Computed values

Q: What does PBE give for a (001) slab of CdO (about 12 Å thick) (remark: doubtful)?
A: The E_vac − E_F is 4.87 eV.

Q: What does PBEsol give for a (010)-oriented Na6ZnSn2 surface (C2/m, monoclinic) (5.4 Å film)?
A: The surface formation energy is 0.32 J m-2.